[r2SCAN meta-GGA] In2GaP2Sb in Imm2, (010) surface, 18.8 Å film: ionisation energy = 4.78 eV
[DFT (PBEsol)] CsAgBr2, (100) film, about 10 Å thick, with Cu for the outermost Ag: electron affinity χ = 2.94 eV
[DFT (PBEsol)] Lu2C3N6 in R32, S replacing N, 1 out of 24: total spin magnetic moment of the cell = 1 Bohr magnetons, largest atomic spin magnetic moment = 0.142 Bohr magnetons
[HSE12s] Zn3SrSb3 in R-3, neutral Zn-on-Sb antisite defect, 28-atom host supercell: mean density of states in a window of roughly ±0.4 eV centred on EF = 0.190 states/eV per atom